With DFT-PBEsol, we obtain for trigonal ordered AlP$_{0.5}$As$_{0.5}$ (space group P3m1, trigonal) an average volume per atom of 21.6 Å³/atom.

Calculations on body-centered cubic tantalum metal ((001) plane strained biaxially by +0.75%) with DFT-PBEsol yield a ρ$_{0λ}$ within the basal plane of 4.218 10⁻¹⁶ Ω m², an out-of-plane (c-axis) ρλ product of 4.049 10⁻¹⁶ Ω m², a strain energy of 1.597 meV per atom and an avg. in-plane stress (+ = tension) of 1.793 GPa.